DFT results

the surface reaction Ru(CO)3_ads → Ru(CO)2_ads + CO_ads over Ru(10-11) was studied in rev-vdW-DF2 (remark: the barrier may be too low, as DFT didn't follow the whole path; an earlier saddle may be higher), where its Ru-C distance in the transition state (breaking bond) equals 2.80 Å, its magnitude of the transition state's imaginary frequency (rigid slab) equals 74 cm-1, its net Bader charge on the adsorbate in the transition state equals -0.88 e and its zero-point correction to the forward barrier equals 0.00 eV.